dried non-crystalline SiO2 featuring exposed, strained Si sites and free OH groups at an areal density of 1.4 nm⁻², reaction MoCl5 → MoCl4* + Cl* at a full inhibitor layer of butanethiol (bound by BuSH → C4H9S* + H*; 0.7 per nm²), 1.45 nm² cell, gas at 10 Pa
functional: transition-state theory on HSE06-D3(BJ)//r2SCAN+rVV10
remark: not checked against measurements; one patch of a glass that a learned potential made; the slab has a lower form; with estimated vibrations
Arrhenius activation energy of the reaction from the adsorbed state (400 °C): 1.10 eV
log10 of the rate constant of the reaction from the adsorbed state in s⁻¹ (400 °C): 5.0
log10 of the reverse rate constant in s⁻¹ (400 °C): 0.7
log10 of the forward rate per site in s⁻¹, ignoring the reverse reaction (400 °C): -2.1

amorphous Si3N4 film surface with NH2 and NH site densities of 4.3 and 4.3 nm⁻², respectively, reaction N-H* + SiMe2Cl2 → N-SiMe2Cl* + HCl (SiMe2Cl2 = dichlorodimethylsilane), 1.16 nm² cell, gas at 10 Pa
functional: transition-state theory on HSE06-D3(BJ)//r2SCAN+rVV10
remark: r2SCAN+rVV10 missed its lab check on sticking probabilities; its edge-sharing tetrahedra may be unusually reactive; one patch of a glass that a learned potential made; the slab has a lower form
Arrhenius activation energy of the reaction from the adsorbed state (250 °C): 0.66 eV
log10 of the rate constant of the reaction from the adsorbed state in s⁻¹ (250 °C): 6.1
log10 of the reaction probability per collision (250 °C): -4.9